First-principles data

pyrite-type silicon diarsenide by r2SCAN => permittivity at 633 nm (ε1) 21, permittivity at 633 nm (ε2) 20
FeCoGaGe (F-43m) by r2SCAN => permittivity at 633 nm (ε1) -2.7, permittivity at 633 nm (ε2) 22
CuSBr (P-3m1) by r2SCAN+rVV10 => permittivity at 633 nm (ε1) -1.8, permittivity at 633 nm (ε2) 0.91
orthorhombic Hf3In2Zr3 (Pmmm) by r2SCAN => permittivity at 633 nm (ε1) -5.9, permittivity at 633 nm (ε2) 22
alpha-Cr2Ti by r2SCAN => permittivity at 633 nm (ε1) -8.0, permittivity at 633 nm (ε2) 47
cubic uranium dodecaboride (UB12) (Fm-3m) by r2SCAN => permittivity at 633 nm (ε1) 8.1, permittivity at 633 nm (ε2) 12
tetragonal Al5CaRh (P4/mmm) by r2SCAN => permittivity at 633 nm (ε1) -4.9, permittivity at 633 nm (ε2) 30
NiSnGe (Pnma) by r2SCAN => permittivity at 633 nm (ε1) -0.87, permittivity at 633 nm (ε2) 39
tetragonal AlIn4Mg3 (I4/mmm) by r2SCAN => permittivity at 633 nm (ε1) -39, permittivity at 633 nm (ε2) 22
tetragonal GaIrNiSc (I-4m2) by r2SCAN => permittivity at 633 nm (ε1) -0.29, permittivity at 633 nm (ε2) 16
Sc4SbTe3 (I4/mmm) by r2SCAN+rVV10 => permittivity at 633 nm (ε1) 4.0, permittivity at 633 nm (ε2) 5.7
monoclinic Cr2Ir2Ni (C2/m) by r2SCAN => permittivity at 633 nm (ε1) -8.1, permittivity at 633 nm (ε2) 41
orthorhombic HfPRh (Pnma) by r2SCAN => permittivity at 633 nm (ε1) 11, permittivity at 633 nm (ε2) 24
tetragonal Ag4MgZn4 (I4/mmm) by r2SCAN => permittivity at 633 nm (ε1) -21, permittivity at 633 nm (ε2) 12
orthorhombic Ge4Hf2Ni4Zr (Immm) by r2SCAN => permittivity at 633 nm (ε1) 7.2, permittivity at 633 nm (ε2) 20
orthorhombic Ag4PoSe (Amm2) by r2SCAN => permittivity at 633 nm (ε1) 9.1, permittivity at 633 nm (ε2) 8.1
Hf5RuRh4 (P4/mmm) by r2SCAN => permittivity at 633 nm (ε1) -2.4, permittivity at 633 nm (ε2) 8.8
triclinic AgFS (P-1) by r2SCAN => permittivity at 633 nm (ε1) 2.5, permittivity at 633 nm (ε2) 6.3
hexagonal AgHf2Zn6 (P6/mmm) by r2SCAN => permittivity at 633 nm (ε1) -0.36, permittivity at 633 nm (ε2) 21
hexagonal C3Hf4In (P6_3/mmc) by r2SCAN => permittivity at 633 nm (ε1) 3.9, permittivity at 633 nm (ε2) 22
tetragonal Fe4Ti3Zn (P4/mmm) by r2SCAN => permittivity at 633 nm (ε1) 3.1, permittivity at 633 nm (ε2) 17
tetragonal GaHfRu2 (P4/mmm) by r2SCAN => permittivity at 633 nm (ε1) 12, permittivity at 633 nm (ε2) 12
tetragonal GaNbNiRh (I-4m2) by r2SCAN => permittivity at 633 nm (ε1) 11, permittivity at 633 nm (ε2) 28
tetragonal MgPt4Si3Sr2 (P-4m2) by r2SCAN => permittivity at 633 nm (ε1) -7.5, permittivity at 633 nm (ε2) 11